Simulation summary

According to HSE06 on r2SCAN geometries, an In atom (bonded to 4 O; to 5 O without the defect; 2.55 Å from the defect) at an O vacancy (charge +2; the missing O was bonded to 2 In and 1 Ga; nearest metals In at 2.4 Å, Ga at 2.5 Å, In at 2.6 Å, Ga at 3.2 Å and In at 3.4 Å) in low-density amorphous InGaZnO$_4$ (5.24 g/cm³) (remark: such values missed their lab check, which had only other elements; a learned potential made the glass) has a ¹¹⁵In quadrupole coupling C_Q (eQV_zz/h) of 356 MHz.